Computed values

baddeleyite (zirconium(IV) oxide), (001) surface, 5.3 Å thin film
functional: CHGNet 0.3.0 (machine-learned potential)
surface energy: 0.83 J/m2
experiment: ZrO2 (monoclinic, P21/c): mean surface energy 3.4 J/m² (surface enthalpy, anhydrous surface, averaged over facets, calorimetry on nanoparticles)

CsCl-type HgLa [Pm-3m, no. 221], (110) surface, 11.1 Å thin film
functional: r2SCAN meta-GGA
remark: doubtful: it includes the strain energy of another functional's geometry
surface energy: 0.76 J/m2